Calculations on a Ga atom (neighbours O at 1.80, 1.82 and 1.86 Å; H at 1.69 Å; nearest metal Ga at 3.15 Å; 1.69 Å from the defect) at an O vacancy holding one H (charge -1; as H on metal; the missing O was bonded to 3 In and 1 Ga; nearest metals Zn at 1.4 Å, In at 1.8 Å, In at 2.3 Å, Ga at 3.0 Å and Ga at 3.5 Å) in amorphous InGaZnO4 of low density (5.53 g/cm³) with LAK on r2SCAN geometries (remark: such values missed their lab check; a learned potential made the glass; metals trap two of the electrons, and in HSE06 such forms are almost never as stable as charge +1; includes a lasting rearrangement of the glass) yield a ⁷¹Ga NMR quadrupolar coupling parameter C_Q of -20.4 MHz and an EFG asymmetry parameter η of 0.76.